Computed values

Crystal & Space group & Case & Method & Remark & Surface binding energy per adsorbed N atom with respect to ½ N₂ (negative if favourable, not ZPE-corrected) [eV] \\
\hline
TiSi₂ & #70 & freestanding 1.7 nm thick membrane with (001) surface orientation, made, a < b < c, 8 atomic layers thick, ordered N adlayer on the top surface at 5.1 atoms/nm² & PBEsol on rescaled r²SCAN geometries & not checked against measurements & -1.47 \\